Crystal & Space group & Case & Theory & Remark & Result \\
\hline
Am1 F2 O2 Rb1 & R-3m, #166 & (11-20) facet, 6.3 Å film & LDA+U & - & highest spin moment of any atom 3.527 μB \\
TaPt2 & Immm & (010) surface, 9.8 Å film & HSE06 & - & calculated electronic band gap 0.00 eV \\
KNa2BiBr6 & R3 & Zn substituting for Na (site 2 of 2), 1 in 6 & r²SCAN & - & total spin moment m$_s$ of the cell 1 μB; highest spin moment of any atom 0.379 μB \\
Ba1 Sr1 & - & film with its surfaces parallel to the (10-10) planes, about 11 Å thick, with Cs for the outermost Ba & HSE06 & - & DOS within ~0.2 eV of E$_F$ 1.232 states/eV per atom \\
Ti4NbMo3Fe4 & P2/m & - & r²SCAN & - & average distance between Mo and its 6 nearest neighbours 2.492 Å; average distance between Nb and its 6 nearest neighbours 2.509 Å \\
Pb3Sn3S4Se2 & P3m1 & - & B1WC & - & calculated max. energy gap near E$_F$ 0.656 eV; calculated occupied-unoccupied gap 0.656 eV \\
pyrite-type GeN$_2$ & - & F dopant on a N site, 1 in 16 & HSE06 & doubtful: it includes the strain energy of another functional's geometry & substitution energy -0.92 eV \\
Nb1 Pt2 S3 Te3 & Cm, #8 & - & PBEsol+DMFT & - & calculated electronic band gap 0.00 eV \\
In1 Sc1 Te2 & R-3m, #166 & (11-20) facet, 10.4 Å film & PBEsol & doubtful & work function 3.92 eV \\
Bi2 C3 N6 & R-3c, #167 & - & MACE-MPA-0 (machine-learned potential) & - & ΔH$_f$ 0.10 eV atom⁻¹ \\
As1 Pd2 Te1 & P-6m2, #187 & - & WC & - & DOS within ~0.2 eV of E$_F$ 0.523 states/eV per atom \\
Ta5Mo4Ni & P4/mmm & (110) surface, 9.0 Å film & SevenNet-0 (machine-learned potential) & - & surface energy 2.38 J m⁻² \\
Cl1 O2 Sb1 Sr1 & Cmcm, #63 & - & SevenNet-0+D3(BJ) (machine-learned potential) & - & ΔH$_f$ -2.26 eV atom⁻¹ \\
Y2RuNi & P4/mmm & Hf substituting for Y, 1 in 16 & PBEsol & - & DOS within ~0.4 eV of E$_F$ 0.480 states/eV per atom \\
NiPtCu12 & P-1 & - & MACE-MPA-0 (machine-learned potential) & - & ΔH$_f$ -0.03 eV atom⁻¹ \\
La4 S1 Sb1 Te2 & P2/m, #10 & - & HSE06 & - & DOS within ~0.4 eV of E$_F$ 0.401 states/eV per atom \\
CaGa2SiN4 & I-42m & neutral Si vacancy, 32-atom cell & PBEsol+D3(BJ) & - & calculated occupied-unoccupied gap 0.000 eV \\
CdZn4SeS3Te & C2 & - & Stillinger-Weber (force field) & - & bulk modulus K 80 GPa \\
NbRh & P4/mmm & Pd substituting for Rh, 6.25% Pd & BEEF-vdW & - & DOS within ~0.4 eV of E$_F$ 0.864 states/eV per atom \\
Au19 Sn4 W1 & R3, #146 & - & HSE06 & - & DOS within ~0.4 eV of E$_F$ 0.291 states/eV per atom \\
Mo4 Nb5 W1 & P4/mmm, #123 & (101) facet, 6.3 Å film & HSE06 & doubtful: it includes the strain energy of another functional's geometry & surface energy 3.30 J m⁻² \\
hexagonal PtSn & - & Hf dopant on a Sn site, 1 in 16 & PET-OMat-S (machine-learned potential) & - & substitution energy -0.72 eV \\
Hg3 Ta1 & Pm-3m, #221 & Pb dopant on a Hg site, 16.7% Pb & PBEsol & - & DOS within ~0.4 eV of E$_F$ 0.526 states/eV per atom \\
C1 Nb1 Ta1 & P3m1, #156 & neutral Ta-on-Nb antisite, 27-atom cell & HSE06 & - & DOS within ~0.4 eV of E$_F$ 0.189 states/eV per atom \\
Mg2 S1 Se1 & I-42d, #122 & (110) facet, 10.2 Å film & GAM & - & CBM depth below vacuum 3.14 eV \\
Co2Pt & Pnma & - & MACE-MPA-0 (machine-learned potential) & - & mean atomic volume 12.7 Å3/atom \\
BaPb3 & - & (0001) film, about 14 Å thick, with Sn for the outermost Pb & HISS & doubtful & DOS within ~0.2 eV of E$_F$ 0.407 states/eV per atom \\
I1 Nb1 Se12 Ta2 & P-42$_1$c, #114 & - & r²SCAN & - & ΔH$_f$ -0.64 eV atom⁻¹ \\
Ag6 Au3 Cu1 & C2, #5 & - & r²SCAN & doubtful: the k-mesh, or the interpolation on it, may be too coarse & DOS within ~0.4 eV of E$_F$ 0.254 states/eV per atom \\
N5 Ta4 V1 & P-6m2, #187 & neutral vanadium vacancy, 40-atom cell & PBEsol+DMFT & - & largest paramagnetic-state d-shell local moment at long times 0.496 μB; maximum equal-time d-shell moment 1.732 μB \\
Al1 As1 In5 P5 & Pm, #6 & Hg dopant on an In site (site 1 of 5), 1 in 20 & r²SCAN & - & unit-cell edge length a 7.187 Å; b lattice parameter 4.141 Å; lattice parameter c 10.15 Å; mean dopant-site bond length (CN = 4) 2.594 Å; per-atom volume change ΔV/V$_0$ -0.149 % \\
Hf2NiAl3 & P63/mmc & - & SCAN+rVV10 & - & DOS within ~0.4 eV of E$_F$ 0.793 states/eV per atom \\